Calculated properties

When C on Ga's site at the As core of the perfect 60° dislocation in GaAs (gallium(III) arsenide) (F-43m, cubic) (Burgers vector 1/2⟨110⟩, line along ⟨110⟩, glide plane (111), core structure: glide set, with a 5/7 ring and a single period, one defect per 16.0 Å of line) is calculated with HSE06 on r2SCAN geometries (remark: the same calculation in r2SCAN missed its lab check in Si; includes the potential of a charged line, which depends on the cell), the binding energy to the dislocation (positive if they attract, Fermi level 0.17 eV above the valence band) is 1.40 eV and the binding energy to the dislocation (positive if they attract, Fermi level 1.08 eV above the valence band) is 1.40 eV.

When nitrogen on the silicon sublattice at the Si-core 90° Shockley partial dislocation in SiC (silicon carbide) (F-43m, cubic) (Burgers vector 1/6⟨112⟩, line along ⟨110⟩, glide plane (111), core structure: glide set, with the double-period reconstruction, one defect per 12.3 Å of line) is calculated with HSE06 on r2SCAN geometries (remark: the same calculation in r2SCAN missed its lab check in Si; the core shifts or is rebuilt, so it depends on the defects' spacing), the binding energy to the dislocation (positive if they attract, charge +1) is 2.77 eV and the binding energy to the dislocation (positive if they attract, charge 0) is 3.42 eV.